crystal; space group; case; theory; remark; result
Hf₃Se₄Te₂; P3m1, #156; V_Se⁰ center (site 1 of 4), 36-atom host supercell; rVV10; -; density of electronic states g(E) within roughly 0.4 eV on either side of the Fermi level 0.342 states/eV per atom
SnS; P4/nmm; (001) surface, 23.0 Å film; GGA-PBEsol; doubtful: the reference from which the result counts may be unsound; surface energy σ 0.16 J/m2